ordered Al0.375Ga0.625N in I-4m2 by r²SCAN -> average volume per atom 11.0 A^3/atom
ZnCu2 in Cmcm by PBEsol -> average volume per atom 12.1 A^3/atom
Al8TaNb2Ti in Cm by PBEsol -> average volume per atom 15.8 A^3/atom
ordered AlAs0.5P0.5 in P-4m2 by LDA -> average volume per atom 21.3 A^3/atom
ordered In0.75Ga0.25P in P-43m by AM05 -> average volume per atom 24.4 A^3/atom
silver cobalt oxide in R-3m by PET-OMAD-S (machine-learned potential) -> average volume per atom 10.7 A^3/atom
TaHf2C3 in C2/m by PBEsol -> average volume per atom 11.8 A^3/atom
AlB3N4 in Cm by PBE+D3(BJ) -> average volume per atom 7.0 A^3/atom